DFT results

Within rev-vdW-DF2, HBr/IrO₂(110), clean surface (coverage 0.83 per nm², reacted: split into Br (on Ir) and H (on O), 1 Br-H bond opened) (remark: the thin slab distorts) is found to have a shortest bond from adsorbate Br to surface Ir of 2.45 Å.